ordered PbHf0.5Ti0.5O3 (Pmm2) by PBE (remark: doubtful) => mean electron mass 1.18 electron masses
AlAgCo (F-43m) by r²SCAN (remark: not the ground state) => volume 17.4 Å³ per atom
D022 Al3V, +2.4% biaxial strain parallel to (001) by PBEsol => lowest optical phonon at the zone centre (negative if imaginary) 212.5 cm⁻¹
pyrochlore Y2Ge2O7, ε_[111] = +2.4%, uniaxial by PBE => mean electron mass 0.31 electron masses
Nb2CN (P4/mmm) by PET-OMat-S (machine-learned potential) (remark: without LO-TO splitting) => top optical phonon 506 cm⁻¹
As (Pm-3m) by PBEsol (remark: doubtful) => mean Fermi velocity 16.04 10⁵ m/s
RuCo2IrSi8 (Pmmm), at 12 GPa by PBEsol => density of states within about 0.4 eV of the Fermi level 0.331 states/eV per atom
Ni3Co3Sb2 (P4mm) by LDA => net moment 0.08 μB per atom
monoclinic NaOH by PBEsol => lattice constant a 3.407 Å, lattice constant b 3.371 Å, lattice constant c 5.666 Å, density 2.137 g/cm³, mean distance to the nearest neighbour 1.419 Å, β of the conventional cell 107.2 ° [lab value: NaOH (Cmcm): density = 2.03 g/cm³]
SrCuSb (P63/mmc), +3% biaxial strain in the (0001) plane by r²SCAN => volume 27.2 Å³ per atom
AlRuSc2O6 (P4/mmm) by PBEsol (remark: doubtful) => density of states within about 0.2 eV of the Fermi level 0.527 states/eV per atom
Hf2LaKO6 (Fm-3m) by MACE-MPA-0 (machine-learned potential) => longitudinal speed of sound in a polycrystal 6.219 km/s, transverse speed of sound in a polycrystal 3.513 km/s, elastic Debye temperature 482.5 K